[r2SCAN+rVV10 with HSE06 band edges] monoclinic TeO2 [C2/c, No. 15], substitutional Sb on the Te site (Sb_Te): no. of unpaired e⁻ (charge +1) = 0.00, no. of unpaired e⁻ (charge 0) = 1, no. of unpaired e⁻ (charge -1) = 0.00
[r2SCAN+U] rhombohedral MnZr(BO3)2(01-12) [R-3, No. 148], outermost layer half a plane of O, subsurface half a plane of B2O2, half a plane of O and MnZr, from the bulk band edges: ionisation energy = 6.88 eV